crystal, case, functional, remark, result
AlN, "Ti_Al-Sc_Al, charge 0, spin 1/2, about Cs symmetry, nucleus: Al with 4 N at 1.88 to 1.91 Å, 3.02 Å from the atom with the most spin", HSE06, "the sign means little, as η is near 1", ²⁷Al quadrupolar coupling constant -2.15 MHz; asymmetry parameter of the electric-field-gradient (EFG) tensor 0.93
corundum (Al2O3), "vanadium-on-aluminum substitution, charge -1, spin 3/2, about C3 symmetry, nucleus: Al with 6 O at 1.80 to 2.00 Å, 3.23 Å from the atom with the most spin, mean of 3 alike", DD-PBE0 on HSE06 geometries, -, ²⁷Al quadrupolar coupling constant -4.47 MHz; Voronoi spin population of the atom 0.003 electrons